We ran DFT-r2SCAN on YScMg6 (P4/mmm, no. 123) and found that its yttrium electric field gradient (Vzz) is -0.14 ×10²¹ V/m², its asymmetry parameter of the electric field gradient at Y is 0.00, its scandium electric field gradient (Vzz) is 0.37 ×10²¹ V/m², its asymmetry parameter of the electric field gradient at Sc is 0.00, its unsigned quadrupole coupling constant (QCC) of Sc is 1.94 MHz and its highest Sc NQR frequency is 0.416 MHz.
When CaYIrO6 (P-31c, no. 163) is calculated with DFT-r2SCAN, the calcium electric field gradient (Vzz) is 0.88 ×10²¹ V/m², the asymmetry parameter of the electric field gradient at Ca is 0.00, the unsigned quadrupole coupling constant (QCC) of Ca is 0.867 MHz, the highest Ca NQR frequency is 0.186 MHz, the yttrium electric field gradient (Vzz) is 6.19 ×10²¹ V/m² and the asymmetry parameter of the electric field gradient at Y is 0.00.